DFT-r2SCAN predicts that Ag2 F8 Sr1 (space group I422) has a bulk modulus of 32 GPa.